Task: estimate the DFT (r2SCAN) result for hexagonal V4C2N in P63/mmc.
Answer: energy of formation -0.80 eV per atom

Task: estimate the DFT (r2SCAN) result for Hg3SO4 in P1 (no spin).
Answer: energy of formation -0.89 eV per atom

Q: What does DFT (PBE) give for tetragonal PdI4Cl2 in I41md?
A: The energy of formation is -0.21 eV per atom.

Q: What does r²SCAN+rVV10 give for rhombohedral Rb3Bi2Br9 in R3?
A: The energy of formation is -1.32 eV per atom.

Task: estimate the DFT (PBE) result for orthorhombic AgGaSe2.
Answer: energy of formation -0.45 eV per atom
When AgGaSe2 (I-42d) is measured, the formation enthalpy is -239.4 kJ/mol (298 K, EMF).

Task: estimate the hybrid DFT (HSE06) result for monoclinic Ac2ZnZrO6 in C2/m.
Answer: energy of formation -3.12 eV per atom

Task: estimate the DFT (r2SCAN) result for rhombohedral VMn4CoAl2 in R3m.
Answer: energy of formation -0.30 eV per atom

Q: What does DFT (r2SCAN) give for cubic CeRh3 in Pm-3m?
A: The energy of formation is -0.66 eV per atom.

Task: estimate the r²SCAN+rVV10 result for monoclinic Li3YBr6 in C2/m.
Answer: energy of formation -1.89 eV per atom

Task: estimate the DFT (r2SCAN) result for tetragonal BaIrSb in I41md (nonmagnetic calculation).
Answer: energy of formation -0.65 eV per atom

Q: What does r²SCANh give for tetragonal AlSi4C4N in I-4?
A: The energy of formation is -0.44 eV per atom.

Q: What does r²SCAN+rVV10 give for KAs4O6F in P6mm?
A: The energy of formation is -1.51 eV per atom.

Task: estimate the DFT (r2SCAN) result for La2IrSi in I41md.
Answer: energy of formation -0.83 eV per atom

Task: estimate the DFT (r2SCAN) result for murashkoite (FeP).
Answer: energy of formation -0.45 eV per atom
As measured, FeP (Pnma) has a formation enthalpy of -28 kcal/mol (298 K).

Q: What does DFT (r2SCAN) give for tetragonal Cu2CdGeTe4 in I-42m?
A: The energy of formation is -0.23 eV per atom.

Task: estimate the DFT (r2SCAN) result for Be3(BO3)F3 in Cmc21.
Answer: energy of formation -3.13 eV per atom

Q: What does DFT (r2SCAN) give for cubic Gd2Ru6BC in Fm-3m?
A: The energy of formation is -0.22 eV per atom.

Q: What does r²SCAN+rVV10 give for trigonal CdMn2O8 in P-3m1?
A: The energy of formation is -1.19 eV per atom.

Task: estimate the r²SCAN+U result for cubic Ac2NiMnO6 in Fm-3m.
Answer: energy of formation -2.84 eV per atom

Task: estimate the r²SCAN0 result for GaPO4 in I-4.
Answer: energy of formation -2.39 eV per atom
When GaPO4 (trigonal, P3121) is measured, the formation enthalpy is -1413 kJ/mol, or -2.441 eV/atom.

Task: estimate the DFT (PBE) result for cubic Li2MnSn in Fm-3m.
Answer: energy of formation -0.04 eV per atom

Q: What does r²SCAN+rVV10 give for monoclinic CaNi2AlO6 in C2?
A: The energy of formation is -2.11 eV per atom.

Task: estimate the DFT (r2SCAN) result for tetragonal Mg3Ru5PdSn3 in I-4m2.
Answer: energy of formation -0.24 eV per atom

Q: What does HSEsol give for tetragonal NaInSe2 in I4/mcm?
A: The energy of formation is -0.92 eV per atom.

Task: estimate the DFT (r2SCAN) result for orthorhombic LiCaF3 in Cmcm.
Answer: energy of formation -3.75 eV per atom

Q: What does DFT (PBE) give for KCuMnS2 in Cccm?
A: The energy of formation is -0.78 eV per atom.

Task: estimate the DFT (r2SCAN) result for Na2Al2As2O in P-6m2.
Answer: energy of formation -1.23 eV per atom

Q: What does DFT (r2SCAN) give for tetragonal Cs2La2Ti3O10 in I4/mmm?
A: The energy of formation is -3.28 eV per atom.

Task: estimate the r²SCAN+rVV10 result for hexagonal Cs2Nb3Tc3Te6 in P-6.
Answer: energy of formation -0.71 eV per atom

Q: What does DFT (r2SCAN) give for cubic NbOs in Pm-3m?
A: The energy of formation is -0.15 eV per atom.

Task: estimate the DFT (PBE) result for CsMn2AsS in I4mm.
Answer: energy of formation -0.62 eV per atom

Q: What does r²SCAN+U give for monoclinic LiNiFeO3 in C2/m?
A: The energy of formation is -1.68 eV per atom.